At the optB88-vdW level, Ti5Rh3 in Im-3m shows an average DOS within approximately ±0.4 eV of the Fermi level of 1.092 states/eV per atom.
According to DFT-LDA, Cu3Au-type Pt3Pb has an average DOS within approximately ±0.4 eV of the Fermi level of 0.353 states/eV per atom.
According to DFT (PBEsol), a neutral Cu_Nb center (next to 1 Cu and 13 Nb) in Nb3Cu intermetallic in No. 129 (32-site supercell) has an average DOS within approximately ±0.4 eV of the Fermi level of 0.809 states/eV per atom.
According to r²SCAN+rVV10, a neutral Co vacancy (11-fold site) in CaCo6Sb4 in P-6m2 (33-atom cell) has an average DOS within approximately ±0.4 eV of the Fermi level of 0.570 states/eV per atom, a near-EF spin polarization of -23.15 %, a total spin magnetic moment of the cell of 16.82 μB and a maximum site-projected spin moment of 1.427 μB.
According to vdW-DF-cx, TaMoS2Se2 in No. 156 has an average DOS within approximately ±0.4 eV of the Fermi level of 0.358 states/eV per atom.
At the r2SCAN meta-GGA level, a neutral V_Zr center in Y3ZrRh4 intermetallic in No. 123 (32-site supercell) shows an average DOS within approximately ±0.4 eV of the Fermi level of 0.478 states/eV per atom.
At the r2SCAN meta-GGA level, a neutral Co-on-Pd antisite in CoPdNi2 in Cm (36-atom cell) shows an average DOS within approximately ±0.4 eV of the Fermi level of 1.038 states/eV per atom, a near-EF spin polarization of -69.40 % and a maximum site-projected spin moment of 2.137 μB.
At the HSE06 hybrid DFT level, Sr substituting for La in La2CuAl6Si4 in R-3m (1 in 8) shows an average DOS within approximately ±0.4 eV of the Fermi level of 0.222 states/eV per atom.
According to DFT (PBEsol), a neutral Si_Rh center in yttrium rhodium silicide Y2Rh3Si in No. 166 (24-site supercell) has an average DOS within approximately ±0.4 eV of the Fermi level of 0.515 states/eV per atom.
According to r²SCAN+rVV10, ordered V2NbMo0.5W0.5Te8 in No. 38 has an average DOS within approximately ±0.4 eV of the Fermi level of 0.394 states/eV per atom and a maximum site-projected spin moment of 1.292 μB.
At the rSCAN level, the silver germanide Ag26Ge in No. 225 shows an average DOS within approximately ±0.4 eV of the Fermi level of 0.264 states/eV per atom.
At the HSE06 hybrid DFT level, an As_S center in cobalt rhodium sulfide CoRh2S4 in No. 227 (12.5% As doping) (remark: doubtful: this method may have relaxed the cell to another structure than the given one) shows an average DOS within approximately ±0.4 eV of the Fermi level of 0.296 states/eV per atom.
According to DFT (PBEsol), In substituting for Ga (site 1 of 3) in Mg2CuGa8 in Cmmm (1 in 24) has an average DOS within approximately ±0.4 eV of the Fermi level of 0.376 states/eV per atom.
At the r2SCAN meta-GGA level, Pt3Ni5 intermetallic in No. 160 shows an average DOS within approximately ±0.4 eV of the Fermi level of 0.900 states/eV per atom, a near-EF spin polarization of -61.31 % and a maximum site-projected spin moment of 1.066 μB.
According to r²SCAN+SOC, the hafnium gallium nitride Hf3GaN2 in No. 194 has an average DOS within approximately ±0.4 eV of the Fermi level of 0.341 states/eV per atom.
At the HSE06 hybrid DFT level, ordered Sc2In0.5Al0.25Ga0.25 in No. 44 shows an average DOS within approximately ±0.4 eV of the Fermi level of 0.854 states/eV per atom and an alloy formation enthalpy from the P-6m2 parent compounds Sc4InAl and Sc4InGa of -2.871 meV/atom.
According to HISS, a neutral In-on-Ta antisite in Ta3In in Pm-3n (32-atom cell) has an average DOS within approximately ±0.4 eV of the Fermi level of 0.768 states/eV per atom.
At the optB88-vdW level, a neutral Ti-on-Pd antisite (site 3 of 3) in Ti2Pd3Te8Se2 in P3m1 (45-atom cell) shows an average DOS within approximately ±0.4 eV of the Fermi level of 0.580 states/eV per atom.
At the r²SCAN+D3(BJ) level, a Ti_Ta center (next to 8 Ta) in Ta8Pt intermetallic in No. 69 (1-in-32 replacement) shows an average DOS within approximately ±0.4 eV of the Fermi level of 0.874 states/eV per atom.
At the WC level, a Zn_Co center (site 4 of 5) in RhCo4 intermetallic in No. 187 (12.5% Zn doping) shows an average DOS within approximately ±0.4 eV of the Fermi level of 1.046 states/eV per atom, a near-EF spin polarization of -27.00 %, a total spin magnetic moment of the cell of 12.38 μB and a maximum site-projected spin moment of 1.849 μB.
According to DFT (PBEsol), a Hf_Ti center in TiVRu intermetallic in No. 107 (1-in-9 replacement) has an average DOS within approximately ±0.4 eV of the Fermi level of 0.541 states/eV per atom.
According to HSE06 hybrid DFT, an As_Si center in vanadium tungsten silicide V2WSi2 in No. 127 (1-in-12 replacement) has an average DOS within approximately ±0.4 eV of the Fermi level of 0.478 states/eV per atom.
According to OFR2, a neutral Mo-on-Ta antisite (next to 6 Se) in TaMoSe3Te in Pmm2 (24-atom cell) (remark: doubtful: the cell's symmetry or starting geometry may have kept it from a lower structure) has an average DOS within approximately ±0.4 eV of the Fermi level of 0.549 states/eV per atom.
At the HSE06 hybrid DFT level, a Nb_Zr center (7-fold site) in Zr5Sn4 intermetallic in No. 193 (1-in-20 replacement) shows an average DOS within approximately ±0.4 eV of the Fermi level of 0.423 states/eV per atom.
According to AM05, TaMnNi3Rh3 intermetallic in No. 38 has an average DOS within approximately ±0.4 eV of the Fermi level of 1.021 states/eV per atom, a near-EF spin polarization of 12.73 % and a maximum site-projected spin moment of 3.291 μB.
At the HSE06 hybrid DFT level, the scandium indium selenide Sc2InSe in No. 194 shows an average DOS within approximately ±0.4 eV of the Fermi level of 0.462 states/eV per atom.
According to DFT (PBEsol), a Cu_Pd center (site 1 of 7) in Mo3Pd13 intermetallic in No. 38 (1-in-26 replacement) has an average DOS within approximately ±0.4 eV of the Fermi level of 0.885 states/eV per atom.
At the optB86b-vdW level, Si substituting for Ga (site 1 of 4) in Mg2Ga9Al in P4/mmm (1 in 18) shows an average DOS within approximately ±0.4 eV of the Fermi level of 0.386 states/eV per atom.
According to DFT (PBEsol), a neutral Mo vacancy in WMo3 in Pm-3n (32-atom cell) has an average DOS within approximately ±0.4 eV of the Fermi level of 0.693 states/eV per atom.
At the DFT-LDA level, Mn6B2Si in Immm shows an average DOS within approximately ±0.4 eV of the Fermi level of 1.099 states/eV per atom.
At the DFT (PBEsol) level, Mn6IrCo intermetallic in No. 187 shows an average DOS within approximately ±0.4 eV of the Fermi level of 1.085 states/eV per atom.
According to HSE06 hybrid DFT, a P_B center in β-tungsten monoboride (12.5% P doping) has an average DOS within approximately ±0.4 eV of the Fermi level of 0.290 states/eV per atom.